In the lab, unstrained Fe3Pt (Cu3Au (L1_2) type, ordered, Pm-3m) shows a saturation moment per atom of 2.2 μB (extrapolated to 0 K, magnetization).
Task: estimate the GGA-PBEsol result for L12 Fe3Pt ((110) in-plane biaxial strain of -2.4%).
Answer: net magnetic moment 1.93 μB per atom

Task: estimate the r2SCAN meta-GGA result for RhIr (space group P-3m1, #164).
Answer: density of states within about 0.2 eV of the Fermi level 1.383 states/eV per atom, mean Fermi velocity 4.430 10⁵ m/s, Drude plasma energy (mean over directions) 8.529 eV, Drude plasma energy (in the basal plane) 8.012 eV, Drude plasma energy (along c) 9.480 eV and resistivity times mean free path, ρλ (mean over directions) 3.859 10⁻¹⁶ Ω m²

Task: estimate the HSE06 hybrid DFT result for NiAlGe (space group F-43m, #216) (uniaxial strain ε = +2.4% along [110]) (remark: without LO-TO splitting).
Answer: highest zone-center phonon frequency 295 cm⁻¹

Q: What does PET-MAD-S 1.6 (machine-learned potential) give for Sr6Cu2AuBi3 (space group Immm)?
A: The lowest optical phonon at the zone centre (negative if imaginary) is 25.02 cm⁻¹.